DFT results

B20 CoSi (P213, no. 198), zirconium at the cobalt position by r²SCAN (remark: not checked against measurements) => lowest eigenvalue of the elastic dipole tensor (positive for lattice expansion) 24.7 eV, median of the three elastic dipole tensor eigenvalues (positive when the crystal tends to expand) 24.7 eV, P_1 (elastic dipole principal values ordered P_1 ≥ P_2 ≥ P_3, positive for dilatation of the crystal) 33.1 eV
a-SiC:H with 42 at.% H (modeled as Si40C44H60), one Xe atom, at one cell's bottleneck, in a ring of 10 Si and 10 C atoms, centred 1.31 Å from the nearest atom of the undisturbed glass, closest contact Xe to H 2.27 Å, at the transition state by r²SCAN+rVV10 (remark: the glass is a bond-switching model) => net atomic charge on Xe (Bader) 0.05 e, maximum displacement magnitude among the glass matrix atoms 1.82 Å, strain energy stored in the glass 2.35 eV
MAX-phase GaTi2C, r2SCAN structure by r²SCAN+SOC => ballistic-limit conductance per cross-sectional area, current crossing the (0001) plane 0.184 ×10¹⁵ S/m², ballistic-limit conductance per cross-sectional area, current crossing the (10-10) plane 0.538 ×10¹⁵ S/m², ballistic-limit conductance per cross-sectional area, current crossing the (11-20) plane 0.514 ×10¹⁵ S/m², ballistic-limit conductance per cross-sectional area, current crossing the (10-11) plane 0.532 ×10¹⁵ S/m²
gas-phase reaction RuCp2 + SiH(NH2)3 → RuHCp + Si(NH2)3(cyclo[CHCHCHCHCH]), second reactant: a molecular model of a hydride on nitride; surface modeled: silicon nitride by PW6B95-D3(BJ)//ωB97X-D3(BJ) (remark: not checked against measurements) => ΔH_rxn at 298 K 349.8 kJ mol⁻¹
CH3CO* → CH3C* + O* on Mo(110) by r²SCAN+rVV10//rev-vdW-DF2 (remark: not checked against measurements) => reaction energy with each species adsorbed separately -1.80 eV
RhF5 adsorbed on Al/Rh-terminated RhAl(110) by detailed balance with unit sticking on rev-vdW-DF2 (remark: this method missed its lab check on binding energies) => log10 of the rate constant for desorption in s⁻¹ at 200 °C -59.2, log10 of the rate constant for desorption in s⁻¹ at 300 °C -46.0, log10 of the rate constant for desorption in s⁻¹ at 400 °C -36.8
gaseous SeHI⁻, doublet, anion of: hydridoiodoselenium by ωB97X-D3(BJ) => harm. freq. (mode 1/3, ascending) 129 1/cm, harm. freq. (mode 2/3, ascending) 378 1/cm, harm. freq. (mode 3/3, ascending) 2487 1/cm
dissociation of adsorbed BO into adsorbed B and O on Si-terminated TaSi2(10-12) by optB88-vdW//rev-vdW-DF2 (remark: the same calculation in rev-vdW-DF2 missed its lab check) => activation energy from the adsorbed reactant 0.68 eV
H-decorated O vacancy near the interface of amorphous HfO2 on amorphous In2O3, 0.6 Å into the amorphous In2O3 from interface 1 by HISS (remark: one site in one model; a lower structure may be missing; the passivant doesn't stay bonded at the defect; includes a wider rearrangement of the stack; not checked against measurements) => binding energy E_b referenced to an isolated H atom, positive for a bound state, for the Fermi level at the valence band maximum of amorphous In2O3 7.18 eV, H binding energy with E_F at midgap of a-In2O3 (free-atom reference, positive = bound) 5.70 eV
gaseous MoCpH(CO), name: carbonyl(cyclopentadienyl)hydridomolybdenum by binary-encounter-Bethe (BEB) theory on Hartree-Fock orbitals with an ωB97M-V threshold (remark: not checked against measurements; Hartree-Fock's electronic state may differ from DFT's) => k_iz (Maxwellian, T_e = 2 eV) 1.4e-15 m³/s, k_iz (Maxwellian, T_e = 3 eV) 7.4e-15 m³/s, k_iz (Maxwellian, T_e = 5 eV) 3.6e-14 m³/s, k_iz (Maxwellian, T_e = 10 eV) 1.5e-13 m³/s
O3 on acac-precovered Rh(111) (1.3 acac/nm²), 1.57 nm² cell, acac: acetylacetonate by RPBE//rev-vdW-DF2 (remark: the same calculation in rev-vdW-DF2 missed its lab check on clean surfaces; an adsorbed state may be short-lived; only a state on top of the layer, and a chemisorbed one may have been missed; it may split as it lands) => adsorbate binding energy (negative = attractive) -0.24 eV
CF3C(O)CC(CF3)O* → CF2C(O)CC(CF3)O* + F* on the Al-terminated θ-CuAl2(001) surface by optB88-vdW//rev-vdW-DF2 (remark: the same calculation in rev-vdW-DF2 missed its lab check) => activation energy from the adsorbed reactant 0.03 eV
a Si dangling bond (backed by three O) near the interface of SiO2 on Si(001) (model 2), 2.6 Å into the amorphous SiO2 from interface 1, total charge 0, reaction: Si• + H2O → Si-OH + H by LC-ωPBE (remark: one path at one site in one model; not checked against measurements) => E_a (forward) 1.01 eV, E_a,rev 1.47 eV, energy of the final state relative to the initial state -0.45 eV
low-density amorphous InGaZnO4 (5.53 g/cm³), O atom (bonded to 1 In and 2 Ga; 2.83 Å from the defect) at interstitial H (charge -1; as H on metal; nearest metals In at 2.0 Å, In at 2.0 Å, Zn at 2.4 Å, Zn at 2.9 Å and In at 3.1 Å) by HSE06 on r²SCAN geometries (remark: such values missed their lab check; a learned potential made the glass; usually not the lowest form at this charge) => ¹⁷O NMR quadrupolar coupling parameter C_Q 5.99 MHz
a-In–Ga–Zn–O with cation ratio In:Ga:Zn = 1:1:2, In atom (with a share of the trapped electrons; neighbours O at 2.09, 2.12 and 2.28 Å; nearest metal Zn at 2.53 Å; 2.9 Å from the defect) at interstitial H (charge -1; as a hydroxyl; nearest metals Zn at 2.6 Å, Zn at 2.6 Å, Ga at 2.6 Å, Ga at 2.6 Å and In at 2.9 Å) by r²SCAN (remark: a learned potential made the glass; metals trap two of the electrons, and in HSE06 such forms are almost never as stable as charge +1; includes a lasting rearrangement of the glass) => change in atomic-sphere s occupancy Δn_s (same atom, with the defect minus without) 0.20
the gas-phase reaction BMe3 + NH3 → BMe2(NH2) + CH4 by PBE0-D3(BJ) (remark: not checked against measurements) => enthalpy of reaction at 298 K -125.4 kJ mol⁻¹, ΔS of reaction at T = 298 K and p = 1 bar -22 J/(mol K)
gas-phase dissociation In(C5Me5)Me2 → In(C5Me5)Me + CH3 by ωB97M-V//ωB97X-D3(BJ) (remark: not checked against measurements) => bond strength (BDE, 0 K) 2.48 eV
an extra Li atom in amorphous ZrO2, Fermi level at mid-gap by r²SCAN (remark: not checked against measurements; a learned potential made the glass) => most stable charge state 1 e
diamond cubic Si (Fd-3m), Sn on Si's site next to interstitial N, in its lowest form at each charge by r²SCAN => min eig(P_ij), elastic dipole tensor, q = -1, E_F − E_VBM = 0 (positive for expansion) -3.3 eV, P_2 (principal elastic dipole components ordered P_1 ≤ P_2 ≤ P_3, positive = expansive), q = -1, E_F = E_VBM 8.4 eV, highest elastic dipole principal value for the defect with charge -1, Fermi level at the top of the valence band (expansion positive) 19.4 eV
wurtzite ZnO (P63mc, no. 186), carbon at the oxygen position, neutral, 2 unpaired electrons, 1e20 defects/cm³ by HSE06 (partly with r²SCAN force constants) + T-matrix and Boltzmann transport (remark: the same calculation in r2SCAN missed its lab check; leaves out scattering by the defect's spin or reorientation; the change in the bonds probably reaches beyond the atoms calculated; from a small supercell, whose images affect the defect strongly; the longest shear waves are probably too slow) => average inverse phonon lifetime due to defects at 0.5 THz 0.45 ns⁻¹, average inverse phonon lifetime due to defects at 1 THz 5.0 ns⁻¹
hexagonal SiC (P63mc, no. 186), N substituting for C at an a-type threading edge dislocation (TED), 4H polytype, Burgers vector 1/3⟨11-20⟩, line along [0001], glide plane (1-100), lowest core structure found, one defect per 10.1 Å of line by r²SCAN (remark: not checked against measurements) => (+1/0) transition level above the bulk valence band maximum for the defect at the dislocation core 0.73 eV, (0/-1) transition level above the bulk valence band maximum for the defect at the dislocation core 1.17 eV
MnP-type RhSb, r2SCAN structure, axes b < a < c by HSE06 => ballistic-limit conductance per cross-sectional area, current crossing the (001) plane 0.347 ×10¹⁵ S/m², ballistic-limit conductance per cross-sectional area, current crossing the (100) plane 0.336 ×10¹⁵ S/m², ballistic-limit conductance per cross-sectional area, current crossing the (010) plane 0.378 ×10¹⁵ S/m², ballistic-limit conductance per cross-sectional area, current crossing the (110) plane 0.377 ×10¹⁵ S/m², ballistic-limit conductance per cross-sectional area, current crossing the (101) plane 0.362 ×10¹⁵ S/m², ballistic-limit conductance per cross-sectional area, current crossing the (011) plane 0.381 ×10¹⁵ S/m²
bare bixbyite In2O3(111) surface, reaction InCl3(N2H4)* + N2H4(g) → InCl3(N2H4)2* at a top In atom (originally bonded to 5 O), 1.78 nm² cell by RPBE//r²SCAN+rVV10 (remark: not checked against measurements; a state may be metastable) => ΔE_uptake of the ligand -0.73 eV
bulk GaAs (F-43m) in which 1.56% of the arsenic sites are occupied by germanium (impurity density 3.4×10²⁰ cm⁻³), periodic array of neutral dopants, at the undoped r2SCAN lattice, no spin-orbit coupling by r²SCAN (remark: the same calculation in HSE06 missed its lab check) => calculated bandgap shift of the undoped host with the same number of holes and a uniform compensating background 0.003 eV, blue shift of the absorption edge of the undoped host at the same hole concentration in jellium 0.287 eV, optical effective mass m*_opt of the dopant-free host with as many holes and a uniform neutralizing background 0.397 m_0, unscreened plasma energy of the pristine host with as many holes and a uniform compensating background charge 1.09 eV
gaseous MoClBr3, name: tribromochloromolybdenum by ωB97M-V//ωB97X-D3(BJ) (remark: not checked against measurements) => vertical IE 8.83 eV, IE_ad 8.70 eV, vertical EA 2.28 eV, adiabatic electron affinity 3.03 eV, vertical photodetachment energy of the anion 3.66 eV
one Ir atom on free-standing pristine monolayer InSe by rev-vdW-DF2 on r²SCAN+rVV10 geometries (remark: not checked against measurements) => out-of-plane migration barrier through the layer, starting at the deepest site 1.81 eV
Ge (Fd-3m), cleavage through a sheet of interstitial H in the (111) plane, 14.31 H per nm² or 2 per primitive cell of the plane, neutral cell, cut between atomic planes 2.46 Å apart by r²SCAN (remark: the guests by themselves already part the crystal; on a k-mesh that may miss the band edges) => calculated bandgap at a rigid opening displacement of 0.25 Å 0.58 eV, calculated bandgap at a rigid opening displacement of 0.45 Å 0.58 eV, calculated bandgap at a rigid opening displacement of 0.65 Å 0.58 eV, calculated bandgap at a rigid opening displacement of 0.9 Å 0.58 eV, calculated bandgap at a rigid opening displacement of 1.08 Å 0.58 eV, calculated bandgap at a rigid opening displacement of 1.4 Å 0.58 eV
wurtzite GaN (P63mc, no. 186), vacancy–fluorine defect pair (v_Ga–F_N), charge +1, spin 1, about Cs symmetry, nucleus: Ga with 4 N at 1.87 to 1.98 Å, 4.68 Å from the atom with the most spin by DD-PBE0 on HSE06 geometries (remark: the ground state is unsure) => ⁶⁹Ga quadrupole coupling constant -24.4 MHz, integrated spin magnetization in the atom's Voronoi volume 0.001 electrons
gas-phase dissociation Al(NMe3) → Al + NMe3 by B2GP-PLYP-D3(BJ)//ωB97X-D3(BJ) (remark: not checked against measurements) => bond strength (BDE, 0 K) 0.65 eV
0.25 ML O(hcp)/Ru(0001)-(2×2), C atom (bonded to 3 H and Hf, and to Ru of the surface) of intact adsorbed HfCp2Me2, coverage 0.99 per nm² by r²SCAN ΔSCF on r²SCAN+rVV10 geometries (remark: not checked against measurements; at best metastable, as a reacted form is lower) => core-level C 1s binding-energy shift (relative to C bonded to 3 H and Hf in gaseous HfCp2Me2, after adding the adsorbate-free surface's work function) 0.74 eV, initial-state part of the C 1s shift (relative to C bonded to 3 H and Hf in gaseous HfCp2Me2, after adding the adsorbate-free surface's work function) 3.04 eV, final-state (screening) part of the C 1s shift (relative to C bonded to 3 H and Hf in gaseous HfCp2Me2, after adding the adsorbate-free surface's work function) -2.30 eV
hydroxylated m-ZrO2(-111) with 4.5 bridging OH/nm², reaction Zr(NMe2)4 → Zr(NMe2)3* + NMe2* (with further changes of bonds; Zr(NMe2)4 = tetrakis(dimethylamido)zirconium), 1.33 nm² cell by optB88-vdW//r²SCAN+rVV10 (remark: r2SCAN+rVV10 missed its lab check on barriers; a lower path may exist) => apparent activation energy relative to the separated reactants -1.43 eV
isolated neutral La–Lu atom pair, lowest electronic state found, positive if the Lu end is positive by scalar-relativistic r²SCAN => dipole moment at R = 2.6 Å -3.65 D